isolated Al atom on substrate-free 1H-TaS2 single layer with a through-thickness S divacancy, one S atom missing from each face at the same lateral site, at the energy maximum along the penetration reaction coordinate by rev-vdW-DF2 -> distance from the sheet's mid-plane 1.24 Å, Bader charge on the Al atom 0.81 e, Al magnetic moment (Hirshfeld) 0.00 μB, net magnetic moment (spin) 0 μB, r_min(Al–S) 2.45 Å, r_min(Al–Ta) 2.69 Å
one Sn atom on an ideal, vacancy-free GaS ML membrane (freestanding), at the energy maximum along the penetration reaction coordinate by r²SCAN+rVV10 -> distance from the sheet's mid-plane 1.17 Å, Bader charge on the Sn atom 0.11 e, Sn magnetic moment (Hirshfeld) 0.00 μB, net magnetic moment (spin) 0 μB, r_min(Sn–Ga) 2.59 Å, E_def of the sheet 5.69 eV
single Cr atom on unsupported pristine single-layer graphene at 6% equibiaxial tensile strain, at its landing site by r²SCAN+rVV10 (remark: this method missed its lab check) -> distance from the sheet's mid-plane 1.92 Å
single Zr atom on freestanding pristine monolayer 1T-SnS2, at the energy maximum along the penetration reaction coordinate by r²SCAN+rVV10 -> distance from the sheet's mid-plane 1.15 Å, Bader charge on the Zr atom 1.89 e, Zr magnetic moment (Hirshfeld) 0.00 μB, net magnetic moment (spin) 0 μB, r_min(Zr–S) 2.43 Å, r_min(Zr–Sn) 2.82 Å
single V adatom on suspended graphene with a tetravacancy made by removing one C atom and its three neighbours, each of its 6 edge atoms terminated by one H, at the energy maximum along the penetration reaction coordinate by r²SCAN+rVV10 -> distance from the sheet's mid-plane 0.27 Å, Bader charge on the V atom 1.10 e, V magnetic moment (Hirshfeld) 2.97 μB, net magnetic moment (spin) 3 μB, r_min(V–C) 2.14 Å, E_def of the sheet 1.09 eV
single palladium atom on free-standing graphene with a divacancy whose 4 rim atoms alternate N, O, N, ..., at the global minimum of the potential energy surface by r²SCAN+rVV10 -> distance from the sheet's mid-plane 0.00 Å, Bader charge on the Pd atom 0.87 e, Pd magnetic moment (Hirshfeld) 0.00 μB, net magnetic moment (spin) 0 μB, r_min(Pd–N) 1.95 Å, r_min(Pd–O) 1.99 Å
Mo adatom on a free-standing 1T-TiS2 monolayer with a nearest-neighbour S divacancy across the layer, one vacancy in the top and one in the bottom face, at the global minimum of the potential energy surface by r²SCAN+rVV10 (remark: a lower state that displaces an atom of the sheet isn't counted) -> distance from the sheet's mid-plane 1.48 Å, Bader charge on the Mo atom 0.85 e, Mo magnetic moment (Hirshfeld) 0.36 μB, net magnetic moment (spin) 4 μB, r_min(Mo–S) 2.43 Å, r_min(Mo–Ti) 2.53 Å
isolated Co atom on suspended defect-free single-layer h-BN, strained 6% biaxially in tension, at its landing site by r²SCAN+rVV10 (remark: this method missed its lab check) -> distance from the sheet's mid-plane 1.72 Å